Crystal; Space group; Theory; Formation energy [eV/atom]
C6Nb7; R-3; DFT (PBEsol); -0.7